DFT results

Zr2PbC [P63/mmc], r2SCAN structure / DFT (PBEsol) / ballistic conductance per area (across the (0001) plane): 0.277 ×10¹⁵ S/m² / ballistic conductance per area (across the (10-10) plane): 0.610 ×10¹⁵ S/m² / ballistic conductance per area (across the (11-20) plane): 0.606 ×10¹⁵ S/m² / ballistic conductance per area (across the (10-11) plane): 0.605 ×10¹⁵ S/m²
D022 tantalum trialuminide, TiAl3 prototype, Pearson symbol tI8 / LAK (remark: not checked against measurements) / ballistic conductance per area (across the (001) plane): 0.147 ×10¹⁵ S/m² / ballistic conductance per area (across the (100) plane): 0.128 ×10¹⁵ S/m² / ballistic conductance per area (across the (110) plane): 0.125 ×10¹⁵ S/m² / ballistic conductance per area (across the (101) plane): 0.136 ×10¹⁵ S/m² / ballistic conductance per area (across the (111) plane): 0.130 ×10¹⁵ S/m² / ballistic conductance per area (mean over all planes): 0.139 ×10¹⁵ S/m²
NbNiAs2 [Pnma], r2SCAN structure, axes b < a < c / DFT (r2SCAN) / ballistic conductance per area (across the (111) plane): 0.321 ×10¹⁵ S/m²
SrHg3 [P63/mmc], r2SCAN structure / LAK / ballistic conductance per area (across the (0001) plane): 0.622 ×10¹⁵ S/m² / ballistic conductance per area (across the (10-10) plane): 0.501 ×10¹⁵ S/m² / ballistic conductance per area (across the (11-20) plane): 0.515 ×10¹⁵ S/m² / ballistic conductance per area (across the (10-11) plane): 0.581 ×10¹⁵ S/m²